Computed values

r²SCAN+rVV10 run on clean Ir(111) surface, reaction [C4H9S]* + HfCl4 → Cl* + [C4H9S]HfCl3 at a full inhibitor layer of butanethiol (bound by BuSH → C4H9S* + ½ H2; 5.7 per nm²), in-plane cell area 1.59 nm² finished: Bader partial charge on the reacting Ir atom in the transition-state structure = 0.07 e, Bader partial charge on the reacting S atom in the transition-state structure = -0.41 e, Bader partial charge on the reacting Hf atom in the transition-state structure = 2.25 e, Bader partial charge on the reacting Cl atom in the transition-state structure = -0.47 e